Q: What does DFT (r2SCAN) give for NaSr2SbO [P4/mmm]?
A: The formation energy from the elements is -1.81 eV/atom.

Task: estimate the DFT (r2SCAN) result for Ba2Rh [P63mc].
Answer: formation energy from the elements -0.18 eV/atom

Task: estimate the rMS-RPBEl result for NaRbSe [P4/nmm].
Answer: formation energy from the elements -0.83 eV/atom

Task: estimate the MACE-MPA-0 (machine-learned potential) result for Ru3Zn [P-6m2].
Answer: formation energy from the elements 0.02 eV/atom